DFT results

crystal; space group; system; theory; result
HfNbO4; C2/m; -; SevenNet-0+D3(BJ) (machine-learned potential); lowest optical phonon frequency at Γ (imaginary shown as negative) 81.78 cm⁻¹
SnGe3Si12; R3m; -; PET-MAD-S 1.6 (machine-learned potential); lowest optical phonon frequency at Γ (imaginary shown as negative) 41.17 cm⁻¹
Zn4TeSe3; P-43m; -; DFT (PBEsol); "lowest optical phonon frequency at Γ (imaginary shown as negative) 65.20 cm⁻¹; double refraction (n_e − n_o) 0.000"
omega-phase Nb; -; -; PET-MAD-S 1.6 (machine-learned potential); lowest optical phonon frequency at Γ (imaginary shown as negative) -148.9 cm⁻¹
Ba2ZrHfO6; Fm-3m; on the lattice of Ba2ZrTiO6; DFT (PBE); lowest optical phonon frequency at Γ (imaginary shown as negative) -77.29 cm⁻¹
SnSi3O8; P2/m; +1.5% uniaxial strain along [001], other dimensions held; DFT (PBEsol); "lowest optical phonon frequency at Γ (imaginary shown as negative) 171.8 cm⁻¹; mean clamped-ion dielectric constant 3.820; mean long-wavelength refractive index 1.954"
L12 TaRh3; Pm-3m; -; SevenNet-0 (machine-learned potential); lowest optical phonon frequency at Γ (imaginary shown as negative) 64.60 cm⁻¹
β-Sn; -; -0.8% uniaxial strain along [110]; GFN1-xTB (tight binding); lowest optical phonon frequency at Γ (imaginary shown as negative) -54.54 cm⁻¹